{"formula": "clean molybdenum (110) surface", "case": "reaction Mo(NtBu)2(NMe2)2 → Mo(NtBu)2(NMe2)* + NMe2* (Mo(NtBu)2(NMe2)2 = bis(tert-butylimido)bis(dimethylamido)molybdenum) at a full inhibitor layer of aniline (bound by aniline → C6H6N* + ½ H2; 2.6 per nm²), less one molecule per cell,, cell footprint 1.54 nm²", "xc": "optB88-vdW//r²SCAN+rVV10", "remark": "not checked against measurements; a product has no bond to the surface, and might desorb", "ΔEr for forming the adsorbed products from the non-interacting reactants [eV]": -1.18}
{"formula": "Ge(100)-(2×1) surface with every surface dimer terminated by one Cl per atom", "case": "etch step (*Ge)2GeCl2 → the surface without it + GeCl2(g) (GeCl2 leaving; once the site has reacted with 1 Cl2), simulation cell with a 1.28 nm² cross-section parallel to the surface", "xc": "RPBE//r²SCAN+rVV10", "remark": "not checked against measurements; includes the strain of a crowded layer", "ΔE_rxn (to adsorbed products) [eV]": -0.46}
{"formula": "amorphous SiO2 with 4.1 OH/nm²", "case": "reaction [CHO2]* + HfCp(NMe2)3 → NMe2* + [CHO2]Hf(C5H5)(NMe2)2 (HfCp(NMe2)3 = (cyclopentadienyl)tris(dimethylamido)hafnium) at a full inhibitor layer of HCOOH (bound by HCOOH + OH* → CHO2* + H2O; 4.1 per nm²), less one molecule per cell,, cell footprint 1.45 nm²", "xc": "r²SCAN+rVV10", "remark": "not checked against measurements; one patch of a glass that a learned potential made; the slab has a lower form", "ΔEr for forming the adsorbed products from the non-interacting reactants [eV]": -0.81}
{"formula": "splitting of chemisorbed SiClF into adsorbed SiF and a chlorine adatom on Si-terminated NiSi2(111)", "xc": "optB88-vdW//rev-vdW-DF2", "remark": "not checked against measurements", "reaction energy with each species adsorbed separately [eV]": -0.08}